Simulation summary

[rev-vdW-DF2] the reaction Ni(tmeda)Cl2* → Ni(CH3N(CH2)CH2CH2N(CH3)CH3)Cl2* + H* on Al-terminated NiAl(100), tmeda: tetramethylethylenediamine (remark: this method missed its lab check; the program warned about an electronic state; the barrier may be far too high, as the path may not begin at the reactant's lowest pose; it probably has a faster way to split): Ea from the adsorbed reactant = 1.60 eV, TS energy vs. gas-phase reactant = -3.61 eV
[RPBE on r2SCAN geometries] hexagonal tantalum nitride in P-62m, hexagonal, ruthenium diffusion by exchange with a vacancy, Ta-substitutional, in a pair with V_Ta, rich limits at Δμi = 0 or zero vacancy formation energy, whichever is reached first, without other compounds (remark: the same calculation in r2SCAN missed its lab check; may not be converged with the cell's size; diffusion in real samples may be far faster): activation energy of diffusion with equilibrium vacancies, Ta-rich = 5.34 eV, activation energy of diffusion with equilibrium vacancies, N-rich = 3.37 eV
[r2SCAN] diffusion of the interstitial Al along the Σ5 (310)[001] symmetric tilt grain boundary in rock-salt TiN (remark: not checked against measurements): energy of the defect at the boundary minus that of the same defect in bulk TiN = -6.61 eV
[RPBE+D4] diffusion of the interstitial C along the coincidence interface of Al-terminated θ-CuAl2(001) with two sheets of graphene, cell matching 3:20, misorientation 15°, strain on graphene 3.5%/-0.4% (remark: the same calculation in r2SCAN missed its lab check; an idealized interface; its electronic state is unsure; its dispersion energy is unsure): energy of the defect at the boundary minus that of the same defect in bulk CuAl2 = 0.03 eV